compound	space group	system	functional	result
Ir3AlGe3	P4_12_12, #92	-	r2SCAN	ρ_calc 12.07 g/cc; energy relative to the most stable decomposition products 60 meV per atom; cohesion energy 5.69 eV per atom
HfNbBi2	P4/nmm, #129	-	r2SCAN+D4	ρ_calc 10.96 g/cc; energy relative to the most stable decomposition products -13 meV per atom; N(EF) 0.32 per eV per atom
barium cuprate	Cmcm, #63	-	r2SCAN+U	ρ_calc 5.96 g/cc; energy relative to the most stable decomposition products 11 meV per atom
Sc4Ru3Al	Im-3m	-	r2SCAN	ρ_calc 6.24 g/cc; energy relative to the most stable decomposition products 57 meV per atom; cohesion energy 5.39 eV per atom; N(EF) 0.59 per eV per atom
LiAgGe2Cl6	Pa-3	-	r2SCAN	ρ_calc 3.12 g/cc; cohesion energy 3.08 eV per atom
Nb2AlSiAs2	P-4m2, #115	-	PBEsol	ρ_calc 6.60 g/cc; energy relative to the most stable decomposition products 73 meV per atom; N(EF) 0.36 per eV per atom
Ru4SnGe3	R3, #146	-	r2SCAN	ρ_calc 10.21 g/cc; energy relative to the most stable decomposition products 63 meV per atom; cohesion energy 5.18 eV per atom
Ca3YCoHf5Ti6O28	P1	-	r2SCAN+rVV10	ρ_calc 6.35 g/cc; energy relative to the most stable decomposition products 18 meV per atom; cohesion energy 7.11 eV per atom
CuFeO(PO4)	Pnma, #62	-	r2SCAN+U	ρ_calc 4.40 g/cc; energy relative to the most stable decomposition products -13 meV per atom
Pt3AuInBi2Te	P3m1, #156	-	r2SCAN	ρ_calc 13.19 g/cc; energy relative to the most stable decomposition products 88 meV per atom; cohesion energy 4.00 eV per atom; N(EF) 0.47 per eV per atom
CuGaTiO4	C2/m	no spin	r2SCAN+U	ρ_calc 5.24 g/cc
Bi6TeO12	P-1, #2	-	r2SCAN	ρ_calc 8.55 g/cc; energy relative to the most stable decomposition products 7 meV per atom; cohesion energy 3.92 eV per atom